Calculated properties

Within r2SCAN meta-GGA, Cs5CuO2Te [P4/mmm] is found to have a calculated maximum bandgap in the neighbourhood of the Fermi energy of 0.934 eV and a calculated energy gap between occupied and unoccupied states of 0.934 eV.
Within PET-OMat-S (machine-learned potential), Al-site Si (site 2 of 2) in Ga₃AlAs₄ [#160] (sublattice concentration 1/6) is found to have a substitutional energy of 1.32 eV.
Within WC, the (100) surface of TlGaSe2 [I4/mcm] (11.9 Å film) (remark: doubtful: it includes the strain energy of another functional's geometry) is found to have a specific surface energy of 0.23 J/m2.
Rb₂PdO₂ (0 1 0) [#71] (6.1 Å thick film) was studied in HSE12s, where its CBM depth below vacuum equals 0.66 eV.
Mo-site Sc in fergusonite-type CaMoO₄ (sublattice concentration 1/4) was studied in r2SCAN meta-GGA, where its total magnetic moment per cell equals 3 μ_B and its maximum local spin moment equals 0.630 μ_B.
Cd₂ZnS₂Te (0 1 0) [#8] (8.3 Å thick film) was studied in DFT-LDA (remark: doubtful: it includes the strain energy of another functional's geometry), where its specific surface energy equals 0.39 J/m2.
Sr substituting for Ba in Ba2LaTaO6 [C2/m] (1 in 8) was studied in HISS, where its calculated maximum bandgap in the neighbourhood of the Fermi energy equals 5.872 eV and its calculated energy gap between occupied and unoccupied states equals 5.872 eV.
Li₂TlAsS₄ (1 0 0) [#121] (9.9 Å thick film) was studied in HSE06 hybrid DFT, where its calculated electronic band gap equals 2.76 eV.
Ca substituting for In in hexagonal InGaO3 [P63/mmc] (1 in 6) was studied in DFT-LDA, where its total magnetic moment per cell equals 0.983 μ_B and its maximum local spin moment equals 0.047 μ_B.
Mg₂Zn₂S₃Se [#123] was studied in HSE06 hybrid DFT, where its formation energy equals -1.03 eV per atom.
Within r2SCAN meta-GGA, La2Pd3AgP4 [P-4m2] is found to have a formation energy of -0.97 eV per atom.
Within PBEsol+DMFT, a sheet of NbSn3S8 [P2/m] (1 layer) is found to have a long-time d-shell moment in the paramagnet (maximum over sites) of 0.231 μ_B, a largest equal-time local magnetic moment of any d shell of 1.656 μ_B and a quasiparticle mass renormalization of 1.168.
A neutral Sn vacancy (next to 3 Ge and 1 Sn) in Sn3Ge7Si2 [C2] (36-atom cell) was studied in r2SCAN meta-GGA, where its DOS within ~0.4 eV of EF equals 0.165 states/eV per atom.
PdAg₈ [#139] was studied in DFT (PBEsol), where its DOS within ~0.4 eV of EF equals 0.261 states/eV per atom.
Within HISS, an ultrathin sheet of HfPtSe₃Te [#8] (number of layers: 2) is found to have a calculated electronic band gap of 0.42 eV.
Within DFT (PBEsol), the (110) surface of Ru4IrNiAl4 [P4mm] (8.3 Å film) is found to have a specific surface energy of 2.44 J/m2.
Within DFT (PBEsol), the (110) surface of Mg2PdBi [P4/mmm] (4.6 Å film) is found to have a specific surface energy of 0.77 J/m2.
MoPt₂Ag (1 1 0) [#123] (5.9 Å thick film) was studied in DFT (PBEsol), where its specific surface energy equals 2.37 J/m2.
Au-site Ag (next to 6 Au and 6 Pd) in Pd₂Au₇ [#162] (sublattice concentration 1/21) was studied in DFT (PBEsol), where its substitutional energy equals 0.00 eV.
Within HSE06 hybrid DFT, CrNbCN [#160] is found to have a DOS within ~0.4 eV of EF of 0.141 states/eV per atom, a degree of spin polarisation around EF of -90.57 % and a maximum local spin moment of 2.419 μ_B.
TaPt₂ [#139] was studied in DFT-LDA (remark: without LO-TO splitting), where its highest-frequency Γ mode without LO–TO splitting equals 181 1/cm.
Within DFT (PBEsol), CdSnAsSb [Cc] is found to have a V/N of 31.0 Å3/atom.
Within r2SCAN meta-GGA, GeTe (0 0 1) [#83] (9.9 Å thick film) is found to have a calculated Eg (direct) of 0.870 eV.
The (100) surface of Cs2SnBrI3 [Immm] (14.4 Å film) was studied in DFT (PBEsol), where its calculated Eg (direct) equals 1.228 eV.
BaAu₂P₄ (1 0 0) [#70] (4.9 Å thick film) was studied in HSE06 hybrid DFT, where its calculated electronic band gap equals 0.47 eV.
Na2CdBr2Cl2 [Cmmm] was studied in DFT-LDA, where its mixing energy relative to Na₂CdBr₄ and Na₂CdCl₄ in the Cmmm structure equals -10.04 meV/atom.
In substituting for Sn in SnHg3Se4 [I-42m] (1 in 4) was studied in PET-MAD-S 1.6 (machine-learned potential), where its substitutional energy equals -1.16 eV.
A (001) thin film of Fe₂AgS₃ (approximately 11 Å thick, with Se on the outermost S sites) was studied in DFT (PBEsol) (remark: doubtful), where its mean nearest-neighbour distance equals 2.190 Å, its vertical distance between the top and bottom atoms equals 9.704 Å and its nearest-neighbor distance between a substituted site and the rest of the film equals 2.303 Å.
Mg substituting for Zn (14-fold site) in Y4FeZn3 [P4/mmm] (1 in 12) was studied in HSE06 hybrid DFT (remark: doubtful: the cell isn't fully relaxed), where its DOS within ~0.4 eV of EF equals 0.620 states/eV per atom, its degree of spin polarisation around EF equals -1.31 %, its total magnetic moment per cell equals 7.048 μ_B and its maximum local spin moment equals 3.369 μ_B.
Li₂CaAg₂P₂ (10-11) [#166] (10.9 Å thick film) was studied in HSE06 hybrid DFT (remark: doubtful: it includes the strain energy of another functional's geometry), where its specific surface energy equals 0.92 J/m2.
An ultrathin sheet of SnTeS₄ [#12] (number of layers: 3) was studied in HSE06+D3, where its cleaving energy equals 0.22 J/m2.
RhCo₃ [#194] was studied in MACE-MPA-0 (machine-learned potential), where its elastic constant C44 equals 77.23 GPa, its Poisson's ratio (Voigt–Reuss–Hill average) equals 0.305, its polycrystalline P-wave velocity equals 5.733 km/s, its polycrystalline transverse sound velocity equals 3.036 km/s and its Debye temperature from elastic constants equals 442.6 K.